## symmetric Σ17 (530)[001] tilt boundary in bcc Mo with C atoms at the interface, interstitial site, solute coverage 3.46 atoms/nm²
DFT (r2SCAN) results
remark: the solute changed the boundary's structure
shortest C-Mo distance: 2.18 Å
Bader charge of the C solute: -1.45 e
expansion normal to the boundary, relative to the clean one: 0.08 Å